bare, unpassivated amorphous InGaZnO4, surface Zn atom (bonded to 3 O, and to N of the adsorbate; 1.6 Å below the adsorbate-free surface's top heavy atom) beside intact adsorbed In(NMe2)3, coverage 0.86 per nm² by HSE06 ΔSCF on r2SCAN+rVV10 geometries (remark: its lab check passed, but had no case like this; one small patch, and a learned potential made the glass) => core-level Zn 2p3/2 binding-energy shift (relative to the substrate's own line) 0.26 eV